LDA predicts that gadolinium-doped ZrO2 in the polar Pca2_1 phase, Gd on 6.25% of cation sites with compensating V_O on 1.56% of O sites ((001) thin film, in-plane biaxial strain 0%, one Zr30Gd2O63 quasirandom supercell, homogeneous ferroelectric switching with the path passing through the tetragonal polymorph) (remark: the same calculation in r2SCAN+rVV10 missed its lab check; real films switch at far lower fields) has an intrinsic coercive field from the path's steepest slope (forward) of 7.0 MV/cm and an intrinsic coercive field from the path's steepest slope (backward) of 5.3 MV/cm.

LDA gives polar orthorhombic (Pca21) Hf0.5Zr0.5O2 with Sr on 6.25% of the cation sites and compensating vacancies on 3.12% of the O sites (stress-free, one quasi-random Hf15Zr15Sr2O62 cell, uniform polarization reversal with oxygen crossing the cation planes, through Pbcm) (remark: the same calculation in r2SCAN+rVV10 missed its lab check; real films switch at far lower fields) an intrinsic coercive field from the path's steepest slope (forward) of 17.8 MV/cm and an intrinsic coercive field from the path's steepest slope (backward) of 17.9 MV/cm.

r²SCAN predicts that polar orthorhombic (Pca21) Hf0.5Zr0.5O2 with Sc on 6.25% of the cation sites and compensating vacancies on 1.56% of the O sites ((111) film at 0% biaxial strain, one quasi-random Hf15Zr15Sc2O63 cell, uniform polarization reversal with the polar and spacer layers swapping roles) (remark: the same calculation in r2SCAN+rVV10 missed its lab check; real films switch at far lower fields) has an intrinsic coercive field from the path's steepest slope (forward) of 12.0 MV/cm and an intrinsic coercive field from the path's steepest slope (backward) of 10.9 MV/cm.

r²SCAN predicts that aluminum-doped ZrO2 in the polar Pca2_1 phase, Al on 6.25% of cation sites with compensating V_O on 1.56% of O sites (ε = +1% (biaxial), (001) film, Zr30Al2O63 SQS supercell, uniform P reversal, oxygen moving across the cation planes via a Pbcm structure) (remark: the same calculation in r2SCAN+rVV10 missed its lab check; real films switch at far lower fields) has an intrinsic coercive field from the path's steepest slope (forward) of 17.6 MV/cm and an intrinsic coercive field from the path's steepest slope (backward) of 14.4 MV/cm.

PBEsol predicts that Zn-Si co-doped wurtzite AlN with 8.33% Zn and 8.33% Si on the cation sites ((0001)-oriented film at -2% epitaxial strain, biaxial, one Al40Zn4Si4N48 special quasirandom structure, uniform switching through the hexagonal layered (h-BN-type) phase) (remark: the same calculation in r2SCAN+rVV10 missed its lab check; real films switch at far lower fields) has an intrinsic coercive field from the path's steepest slope (forward) of 45.1 MV/cm and an intrinsic coercive field from the path's steepest slope (backward) of 45.2 MV/cm.

PBEsol predicts that gadolinium-doped HfO2 in the polar Pca2_1 phase, Gd on 6.25% of cation sites with compensating V_O on 1.56% of O sites (zero pressure, single Hf30Gd2O63 SQS realization, uniform (no nucleation or domain walls) switching via Pbcm with through-plane O displacement past the cations) (remark: the same calculation in r2SCAN+rVV10 missed its lab check; real films switch at far lower fields) has an intrinsic coercive field from the path's steepest slope (forward) of 18.6 MV/cm and an intrinsic coercive field from the path's steepest slope (backward) of 18.4 MV/cm.

r2SCAN+rVV10 predicts that polar orthorhombic (Pca21) Hf0.5Zr0.5O2 with Y on 3.12% of the cation sites and Ta on 3.12% of the cation sites (σ = 0, Hf15Zr15YTaO64 SQS (one configuration), homogeneous P reversal through P4_2/nmc) (remark: this method missed its lab check; real films switch at far lower fields) has an intrinsic coercive field from the path's steepest slope (forward) of 13.9 MV/cm and an intrinsic coercive field from the path's steepest slope (backward) of 13.9 MV/cm.

PBEsol predicts that Pca2_1 HfO2:Zr (25% of cation sites) with the dopants placed in successive adjacent cation planes perpendicular to the polar phase's c axis (free of stress, Hf24Zr8O64 per cell, coherent 180° polarization switching through the tetragonal (t) phase) (remark: the same calculation in r2SCAN+rVV10 missed its lab check; real films switch at far lower fields) has an intrinsic coercive field from the path's steepest slope (forward) of 16.3 MV/cm and an intrinsic coercive field from the path's steepest slope (backward) of 16.2 MV/cm.

r²SCAN gives wurtzite-type ZnO (ε = +2% (biaxial), (0001) film, collective wurtzite-to-wurtzite inversion via the layered-hexagonal geometry) (remark: the same calculation in r2SCAN+rVV10 missed its lab check; real films switch at far lower fields) an intrinsic coercive field from the path's steepest slope (forward) of 19.0 MV/cm and an intrinsic coercive field from the path's steepest slope (backward) of 19.2 MV/cm.

r²SCAN predicts that polar orthorhombic (Pca21) ZrO2 with La on 6.25% of the cation sites and Ta on 6.25% of the cation sites (zero pressure, single Zr28La2Ta2O64 SQS realization, uniform (no nucleation or domain walls) switching via Pbcm with through-plane O displacement past the cations) (remark: the same calculation in r2SCAN+rVV10 missed its lab check; real films switch at far lower fields) has an intrinsic coercive field from the path's steepest slope (forward) of 14.4 MV/cm and an intrinsic coercive field from the path's steepest slope (backward) of 14.1 MV/cm.

r²SCAN gives barium-doped ZrO2 in the polar Pca2_1 phase, Ba on 3.12% of cation sites with compensating V_O on 1.56% of O sites ((111) film, +3% biaxial strain, Zr31BaO63 SQS cell, homogeneous polarization switching with polar and spacer layers interchanged) (remark: the same calculation in r2SCAN+rVV10 missed its lab check; real films switch at far lower fields) an intrinsic coercive field from the path's steepest slope (forward) of 4.2 MV/cm and an intrinsic coercive field from the path's steepest slope (backward) of 3.7 MV/cm.

r2SCAN+rVV10 predicts that polar orthorhombic (Pca21) HfO2 with La on 6.25% of the cation sites and W on 3.12% of the cation sites (all stresses relaxed to zero, one SQS model Hf29La2WO64, homogeneous (not domain-wall) switching with polar and spacer layers swapped) (remark: this method missed its lab check; another path to the same state is lower; real films switch at far lower fields) has an intrinsic coercive field from the path's steepest slope (forward) of 11.7 MV/cm and an intrinsic coercive field from the path's steepest slope (backward) of 12.6 MV/cm.

r2SCAN+rVV10 predicts that polar orthorhombic (Pca21) ZrO2 with Ge on 12.5% of the cation sites, with the dopants clustered on neighbouring sites (stress-free, Zr28Ge4O64 cell, uniform polarization reversal through the tetragonal structure) (remark: this method missed its lab check; real films switch at far lower fields) has an intrinsic coercive field from the path's steepest slope (forward) of 8.0 MV/cm and an intrinsic coercive field from the path's steepest slope (backward) of 32.6 MV/cm.

r²SCAN gives GaN (wurtzite), Sc content 37.5% of cation sites (stress-free, one Ga30Sc18N48 SQS, homogeneous ferroelectric reversal along the path through the layered-hexagonal nonpolar reference) (remark: the same calculation in r2SCAN+rVV10 missed its lab check; real films switch at far lower fields) an intrinsic coercive field from the path's steepest slope (forward) of 16.8 MV/cm and an intrinsic coercive field from the path's steepest slope (backward) of 16.8 MV/cm.

PBEsol gives wurtzite AlN with Mg on 33.3% of the cation sites and Ta on 16.7% of the cation sites (stress-free, one quasi-random Al24Mg16Ta8N48 cell, uniform polarization reversal through the layered hexagonal structure) (remark: the same calculation in r2SCAN+rVV10 missed its lab check; real films switch at far lower fields) an intrinsic coercive field from the path's steepest slope (forward) of 4.6 MV/cm and an intrinsic coercive field from the path's steepest slope (backward) of 5.3 MV/cm.

PBEsol predicts that polar orthorhombic HfO2 with Ce substituting for 9.38% of the cations (all stresses relaxed to zero, one SQS model Hf29Ce3O64, homogeneous (not domain-wall) switching with polar and spacer layers swapped) (remark: the same calculation in r2SCAN+rVV10 missed its lab check; another path to the same state is lower; real films switch at far lower fields) has an intrinsic coercive field from the path's steepest slope (forward) of 14.9 MV/cm and an intrinsic coercive field from the path's steepest slope (backward) of 14.8 MV/cm.